crystal  case  functional  WF [eV]
ScAg  (110) surface slab, film thickness ~10 Å  r2SCAN+rVV10  3.79